formula  space group  system  theory  min. NN distance for Ag [Å]
monoclinic AgS2Sb  C2/c, No. 15  relaxed from C2  r2SCAN meta-GGA  2.389